| Compound | Symmetry | System | Theory | Remark | Result |
|---|---|---|---|---|---|
| ZrNi | - | (001) thin film, about 8 Å thick, with silicon in place of the outermost nickel | DFT-PBE | - | E<sub>vac</sub> − E<sub>F</sub> 3.91 eV |
| YAuGe | Cmc21 | Hf substituting for Y, 1 in 8 | DFT-PBE | - | substitution energy 1.79 eV |
| In3Ga3PAs5 | Pmm2 | S substituting for As (site 2 of 3), 10% S | DFT (r2SCAN) | - | unit cell dimension a 4.131 Å; b lattice parameter 12.48 Å; unit-cell edge length c 5.866 Å; mean distance between the dopant and its 4 nearest neighbours 2.574 Å; relative variation of the volume per atom 0.563 % |
| Ta<sub>4</sub>N<sub>4</sub>Se<sub>3</sub>S | #107 | - | PET-OMat-S (machine-learned potential) | - | B<sub>0</sub> 176 GPa |
| TiWO<sub>4</sub> (100) | #119 | 5.8 Å thick layer | DFT (r2SCAN) | - | E<sub>vac</sub> − E<sub>F</sub> 4.49 eV |
| Ti4Pt4SnPb3 | P-43m | - | MACE-MPA-0 (machine-learned potential) | - | shear modulus (VRH average) 37.69 GPa; VRH-averaged elastic modulus E 102.2 GPa; highest Γ-point phonon frequency of the simulation cell 214.7 cm^-1; formation energy referenced to the F-43m phases of TiPtSn and TiPtPb -4.474 meV atom⁻¹; VRH Poisson's ratio 0.356; longitudinal sound velocity v<sub>l</sub> (polycrystalline) 3.865 km s⁻¹ |
| CrTaO<sub>4</sub> (110) | #109 | 4.7 Å thick layer | PET-OMat-S (machine-learned potential) | - | specific surface energy 1.11 J/m2 |
| Bi3Sb3Se2STe6 | - | sheet | DFT (LDA) | - | average nearest-neighbor distance ⟨d<sub>NN</sub>⟩ 2.913 Å; height difference Δz between the highest and lowest atoms 7.281 Å; unit cell dimension a 7.240 Å; Se–neighbour distance averaged over the 3 closest atoms 2.843 Å; S–neighbour distance averaged over the 3 closest atoms 2.723 Å |
| Ti<sub>2</sub>SiGe | #187 | - | DFT-PBE | - | average v<sub>F</sub> 3.109 10⁵ m/s |
| zincblende GaN | - | Se substituting for N (Se<sub>N</sub>), 1/16 substitution | DFT (r2SCAN) | - | unit cell dimension a 4.581 Å; mean distance between the dopant and its 4 nearest neighbours 2.367 Å; relative variation of the volume per atom 5.620 % |
| Ba<sub>2</sub>CuO<sub>2</sub>Se | #123 | neutral Ba self-interstitial (Ba<sub>i</sub>), cell size N<sub>atoms</sub> = 24 | PW91+U | - | density of states within about 0.4 eV of the Fermi energy 0.085 states/eV per atom |
| ZrSnSSe3 | Cm | sheet, 1 layer | PBE+D3(BJ) | - | electron affinity χ 5.19 eV |
| Sc<sub>2</sub>In<sub>2</sub>AlN<sub>5</sub> | #44 | - | AM05 | - | orientationally averaged effective hole mass (harmonic average) 0.407 m0 |
| Al<sub>3</sub>BNP<sub>3</sub> | #38 | - | DFT-PBE | doubtful: it includes the strain energy of another functional's geometry | E<sub>form</sub> -0.57 eV atom⁻¹ |
| TaNb<sub>5</sub>C<sub>6</sub> | #174 | neutral Nb vacancy (V<sub>Nb</sub>) (site 1 of 4), cell size N<sub>atoms</sub> = 36 | r2SCAN+rVV10 | - | density of states within about 0.4 eV of the Fermi energy 0.362 states/eV per atom |
| TaWCN | #8 | - | DFT-PBE | - | N–neighbour distance averaged over the 6 closest atoms 2.227 Å; C–neighbour distance averaged over the 6 closest atoms 2.225 Å |
| ZrSSe | #1 | In substituting for Zr (In<sub>Zr</sub>) (next to 3 S and 3 Se), 1/12 substitution | PBE+rVV10L | doubtful: it includes the strain energy of another functional's geometry | substitution energy 4.04 eV |
| YNbSi<sub>4</sub> | #5 | Ta substituting for Nb (Ta<sub>Nb</sub>), 1/5 substitution | DFT-PBEsol | - | unit cell dimension a 3.638 Å; b lattice parameter 15.19 Å; unit-cell edge length c 3.642 Å; mean distance between the dopant and its 10 nearest neighbours 2.712 Å; relative variation of the volume per atom -0.036 % |
| HfPt3Se8 | P2/m | sheet, 2 layers | PBE+D3(BJ) | - | energy of cleavage 0.43 J/m2 |
| SnZnSe<sub>2</sub> | #160 | two-dimensional (2D) nanosheet, 1L nanosheet | PBE+D3(BJ) | doubtful | electron affinity χ 4.83 eV |
| Sn (0001) | #194 | H-passivated thin film, t = 15.3 Å | rVV10 | doubtful | density of states within about 0.2 eV of the Fermi energy 0.025 states/eV per atom |
| zincblende SiGe | #216 | - | DFT-PBE | - | average volume per atom 22.1 Å³/atom |
| Ba<sub>2</sub>HF<sub>3</sub> | #160 | - | DFT-PBEsol | - | average volume per atom 19.6 Å³/atom |
| Mg<sub>2</sub>STe | #31 | - | DFT-PBEsol | - | highest Γ-point phonon frequency of the simulation cell 337.5 cm^-1 |